DFT results

Task: estimate the r²SCAN ΔSCF on r²SCAN+rVV10 geometries result for a surface Zn atom (bonded to 3 O, and to C of the adsorbate; 1.1 Å below the adsorbate-free surface's top heavy atom) beside intact adsorbed C2H4 on hydroxyl-terminated wurtzite ZnO(0001) with bridging OH at a surface density of 5.6 nm⁻² (surface coverage 0.92 nm⁻²) (remark: the slab has an unscreened polarization field; the slab's own field lowers the top's lines by roughly 0.2 eV against the substrate's; its calibration, in a metal, may not carry over; a bond of the surface opens).
Answer: EB(Zn 2p3/2) (adsorbate-free surface E_vac = 0, calibrated to one experimental line) 1023.70 eV